With r2SCAN ΔSCF on r2SCAN+rVV10 geometries, we obtain for a C atom (bonded to 3 H and Al; one of 2 alike) of intact adsorbed AlMe2(OiPr) on SiO2 (amorphous, Si-CH3 coverage 4.1 nm⁻²) (adsorbed at a surface density of 0.69 × 10¹⁴ per cm²) (remark: not checked against measurements; one small patch, and a learned potential made the glass) a C 1s core-electron binding energy shift (ΔCEBE) relative to C attached to 3 H and Al in an isolated (CH3)2AlOCH(CH3)2 molecule of -1.52 eV, an initial-state part of the C 1s shift (relative to C bonded to 3 H and Al in gaseous AlMe2(OiPr)) of -0.51 eV and a final-state (screening) part of the C 1s shift (relative to C bonded to 3 H and Al in gaseous AlMe2(OiPr)) of -1.01 eV.